Simulation summary

hafnium monoxide in P-62m, #189, -1% uniaxial strain along [11-20] by HSE06 -> strain-induced change in total energy 1.372 meV atom⁻¹, stress along the uniaxial loading direction (positive for tension) -3.554 GPa
Co2MnGe in Fm-3m, #225, +2% biaxial strain in the (111) plane by SevenNet-0 (machine-learned potential) -> strain-induced change in total energy 6.003 meV atom⁻¹, average in-plane normal stress (+ tensile, − compressive) 4.199 GPa
ordered Ta1.5Nb0.5O5 in P1, #1, +3% uniaxial strain along [100], other dimensions held by PET-OMat-S+D3(BJ) (machine-learned potential) -> strain-induced change in total energy 6.997 meV atom⁻¹, stress along the uniaxial loading direction (positive for tension) 6.005 GPa
AgPt4Sr2Sb3 in P-4m2, #115, -4.5% uniaxial strain along [001] by PET-MAD-S 1.6 (machine-learned potential) -> strain-induced change in total energy 7.568 meV atom⁻¹, stress along the uniaxial loading direction (positive for tension) -2.285 GPa
HfCoSi in Pnma, -2.4% biaxial strain in the (001) plane by PET-OMat-S (machine-learned potential) -> strain-induced change in total energy 14.75 meV atom⁻¹, average in-plane normal stress (+ tensile, − compressive) -6.932 GPa
face-centered cubic gold, -1.2% uniaxial strain along [110] by EAM (force field) -> strain-induced change in total energy 0.628 meV atom⁻¹, stress along the uniaxial loading direction (positive for tension) -1.013 GPa
TaSiC2 in P3m1, +0.8% biaxial strain in the (0001) plane by PET-MAD-S 1.6 (machine-learned potential) -> strain-induced change in total energy 1.411 meV atom⁻¹, average in-plane normal stress (+ tensile, − compressive) 2.304 GPa
InScZnO4 in R3m, +1% biaxial strain in the (0001) plane by r2SCAN -> strain-induced change in total energy 2.387 meV atom⁻¹, average in-plane normal stress (+ tensile, − compressive) 3.154 GPa
Cd4ZnS4Se in P1, #1, -1% uniaxial strain along [010] by PET-OMAD-S (machine-learned potential) -> strain-induced change in total energy 0.415 meV atom⁻¹, stress along the uniaxial loading direction (positive for tension) -0.536 GPa
tetragonal IrTi, -0.8% uniaxial strain along [001] by r2SCAN (remark: doubtful) -> strain-induced change in total energy 0.876 meV atom⁻¹
Ga4RhRu5Mn2 in Cm, #8, +3% biaxial strain in the (010) plane, other dimensions held by CHGNet 0.3.0 (machine-learned potential) (remark: not the ground state) -> strain-induced change in total energy 28.54 meV atom⁻¹, average in-plane normal stress (+ tensile, − compressive) 10.29 GPa
AlTi5 in Cmmm, #65, +1.6% biaxial strain in the (001) plane, other dimensions held by PBEsol -> strain-induced change in total energy 6.467 meV atom⁻¹, average in-plane normal stress (+ tensile, − compressive) 3.873 GPa
ScCoZn in Imma, +2% biaxial strain in the (100) plane, other dimensions held by SevenNet-0 (machine-learned potential) -> strain-induced change in total energy 8.540 meV atom⁻¹, average in-plane normal stress (+ tensile, − compressive) 4.297 GPa
zinc metasilicate ilmenite, +1.2% uniaxial strain along [0001] by MACE-MPA-0+D3(BJ) (machine-learned potential) -> strain-induced change in total energy 1.051 meV atom⁻¹, stress along the uniaxial loading direction (positive for tension) 3.057 GPa
NiAs-type aluminum arsenide in P6_3/mmc, #194, +2% uniaxial strain along [0001], other dimensions held by MACE-MPA-0 (machine-learned potential) -> strain-induced change in total energy 3.350 meV atom⁻¹, stress along the uniaxial loading direction (positive for tension) 2.854 GPa
Ga4Al4Te3SeS4 in P3m1, -4.5% uniaxial strain along [11-20] by rev-vdW-DF2 -> strain-induced change in total energy 14.16 meV atom⁻¹, stress along the uniaxial loading direction (positive for tension) -4.047 GPa